Sr3Ce2ThN6 (space group C2/m) by r2SCAN meta-GGA => electron effective mass in a direction tilted 6 degrees from the perpendicular to the ab plane 5.8 m_e, electron m* at 6° relative to the a axis 14 m_e, me*[010] 25 m_e
Rb2CuAuF6 (space group I4/mmm) by r2SCAN meta-GGA => Cu–F nearest-neighbor distance 1.86 Å, Au–F nearest-neighbor distance 2.11 Å, Rb–F nearest-neighbor distance 3.00 Å
Pd4SbAs (space group Cmc21), 121Sb Mössbauer spectrum by r2SCAN meta-GGA => Sb Mössbauer shift δ (w.r.t. InSb) 0.89 mm/s, Sb quadrupole coupling constant 3.35 mm/s, main component Vzz of the EFG tensor at Sb -7.64 ×10²¹ V/m², EFG asymmetry parameter η at the Sb site 0.91
CsInPo2 (space group I4/mcm) by r2SCAN+rVV10 => occupation n_5p per Cs atom 6.0, Cs 5p-band center vs. VBM (occupied states) -8.59 eV, occupation n_5s per In atom 1.2, In 5s-band center vs. VBM (occupied states) -4.96 eV, occupation n_5p per In atom 1.7, In 5p-band center vs. VBM (occupied states) -3.60 eV
Ba3Ga2Si2 (space group Immm) by r2SCAN meta-GGA => bare intraband plasma frequency ħω_p 2.19 eV, smallest principal Drude plasma energy ħω_p 0.74 eV, lowest-energy plasmon 10.65 eV, solar absorptance of an opaque sample 59 %, visible light transmission (VLT) through a 10 nm film 33 %, hyperbolic bandwidth 0.29 eV
Bi2NiSnO6 (space group P21/c) by r2SCAN+U => DOS effective mass md* of the conduction band 2.1 m_e, effective density of states in the conduction band at room temperature 7.7e+19 per cm³, energy of the next same-spin conduction band above the lowest conduction band 0.35 eV, hole effective mass 2.7 m_e, density of states effective mass of holes 5.3 m_e, effective density of states for holes at room temperature 3.1e+20 per cm³
C16H24Cl6N2Pt (space group P-1) by r2SCAN+rVV10 => energy above the ground-state hull 91 meV atom⁻¹, cohesive energy (E_coh) 4.42 eV per atom, density 2.05 g/cm3, formation energy per atom including spin-orbit coupling -0.277 eV per atom
KSnPS4 (space group P21/c) by r2SCAN shifted to the HSE06 gap => refractive index extrapolated to infinite wavelength 2.32, optical dielectric constant 5.40, optical constant n at 589 nm 2.50, static electronic birefringence 0.176, birefringence (λ = 589 nm) 0.252, direct absorption onset at α = 1 μm⁻¹ 2.69 eV